Simulation summary

| Compound | Space group | Case | Functional | Remark | Result |
|---|---|---|---|---|---|
| hydroxylated wurtzite ZnO(0001) (5.6 bridging OH/nm²) | - | surface Zn atom (bonded to 3 O, and to N of the adsorbate; 1.2 Å below the adsorbate-free surface's top heavy atom; one of 2 alike) beside the adsorbed product of the step O-H* + Sn(tBu)(NMe2)3 → O-Sn(tBu)(NMe2)2* + HNMe2, coverage 0.92 per nm² | r2SCAN on r2SCAN+rVV10 geometries | the slab has an unscreened polarization field; the product may have lower forms | ground-state QTAIM charge of Zn 1.24 e; Bader charge of Zn with the core hole (hole charge included) 1.81 e; peak-to-peak variation of the initial-state zinc 2p3/2 shift among like atoms 0.13 eV |
| hexagonal niobium diboride | P6/mmm | diffusion of interstitial Zn | r²SCAN | - | Bader charge on Zn at the saddle point 0.03 e; transition-state zinc magnetic moment 0 μB; saddle-point relaxation volume 20.4 Å3; d_min(Zn-B) at the TS 1.92 angstrom; d_min(Zn-Nb) at the TS 2.20 angstrom |
| tetragonal niobium trialuminide | I4/mmm | Zn_Nb | r²SCAN | - | Zn Bader charge -0.49 e; Zn site moment, m(Zn) 0 μB; V_rel 1.9 Å3; nearest Zn–Al separation 2.71 angstrom |
| orthorhombic molybdenum mononitride | Pnma | Zn_i | r²SCAN | - | Zn Bader charge 0.64 e; Zn site moment, m(Zn) 0 μB; V_rel 16.0 Å3; nearest Zn–N separation 1.86 angstrom; nearest Zn–Mo separation 2.38 angstrom |
| α-aluminum(III) oxide | R-3c | Zn_Al-Cu_i, charge 0, atom: Zn with 6 O at 1.89 to 2.33 Å, part of the defect | r²SCAN | - | Zn Bader charge q (ground state) 1.32 e |